Computed values

At the PET-OMat-S (machine-learned potential) level, CuAl3 [Pm-3m] shows an elastic Debye temperature θ_D of 353.5 K.
According to PBE, Se1 Te1 Y2 [R-3m] (remark: doubtful) has a mean Fermi speed of 4.688 10⁵ m/s.
At the LDA level, Ba1 Ca1 Cl2 F2 [P4mm] (uniaxial strain ∥ [001]: -1.6%) shows a minimum optical phonon frequency ω_min at the Γ point (imaginary modes negative) of 102.8 cm-1, an average electronic part of the relative permittivity of 3.233, a n_avg (long-wavelength limit, mean over directions) of 1.798 and an optical birefringence (extraordinary minus ordinary) of -0.017.
At the vdW-DF level, Co1 Ir2 Si6 [P-3m1] (uniaxial strain ∥ [1-100]: -1%) shows a DOS within ~0.2 eV of E_F of 0.329 states/eV per atom.
According to PBEsol, Al1 As1 Bi1 P1 [R3m] (remark: doubtful: it includes the strain energy of another functional's geometry) has a formation enthalpy of -0.04 eV atom⁻¹.
At the LDA level, SrAl2SnO6 [P4/mmm] shows a DOS within ~0.2 eV of E_F of 0.286 states/eV per atom.
At the LDA level, Ir1 Pd3 [P-6m2] (2 GPa) shows an a-axis length of 2.703 angstrom, a lattice parameter c of 17.75 angstrom, a D_calc of 15.13 g/cm3, a mean nearest-neighbour (NN) spacing of 2.695 angstrom, a shortest Pd–neighbor distance in the first coordination shell of 2.688 angstrom and a first-shell Pd bond distance (max.) of 2.731 angstrom.
According to HSE06@PBE, Cd1 Mg1 Te3 Zn1 [P3m1] (+1% equibiaxial strain in (0001), other strain components zero) has a calculated band-gap energy of 1.63 eV.